First-principles data

We ran harmonic transition-state theory on optB88-vdW//rev-vdW-DF2 on the reaction CH2OH* → HCHO* + H* on Ru(10-15) (remark: the same calculation in rev-vdW-DF2 missed its lab check on barriers) and found that its lg(k_fwd/s⁻¹) at 200 °C is 8.4, its lg(k_fwd/s⁻¹) at 300 °C is 9.2, its lg(k_fwd/s⁻¹) at 400 °C is 9.8 and its log10 of the reverse rate coefficient in s⁻¹ per surface site at 300 °C, for unit coverages of the reacting species is 3.5.
We ran harmonic transition-state theory on r2SCAN+rVV10//rev-vdW-DF2 on the elementary step Mo(CH3NCH2)* + * → Mo* + CH3NCH2* on Mo(111) (remark: the same calculation in rev-vdW-DF2 missed its lab check on barriers) and found that its lg(k_fwd/s⁻¹) at 200 °C is 5.5, its lg(k_fwd/s⁻¹) at 300 °C is 6.8, its lg(k_fwd/s⁻¹) at 400 °C is 7.8 and its log10 of the reverse rate coefficient in s⁻¹ per surface site at 300 °C, for unit coverages of the reacting species is 6.5.
When the reaction RhCp(CO)2* + O* → RhCp(CO)* + CO2* on Rh(111) precovered with 10.2 O per nm² (supercell area of 1.57 nm²) is calculated with harmonic transition-state theory on optB88-vdW//rev-vdW-DF2 (remark: the same calculation in rev-vdW-DF2 missed its lab check on clean surfaces' barriers; may be too fast, as any rise to the separated fragments isn't counted), the 200 °C forward rate constant per site at unit coverages, log10(k/s⁻¹) is 0.7, the 300 °C forward rate constant per site at unit coverages, log10(k/s⁻¹) is 2.9 and the 400 °C forward rate constant per site at unit coverages, log10(k/s⁻¹) is 4.4.
We ran harmonic transition-state theory on RPBE//rev-vdW-DF2 on the loss of one N atom from adsorbed NHN to the Ir(211) surface, leaving NH* and N* and found that its lg(k_fwd/s⁻¹) at 200 °C is 2.3, its lg(k_fwd/s⁻¹) at 300 °C is 4.0, its lg(k_fwd/s⁻¹) at 400 °C is 5.3 and its log10 of the reverse rate coefficient in s⁻¹ per surface site at 300 °C, for unit coverages of the reacting species is -5.6.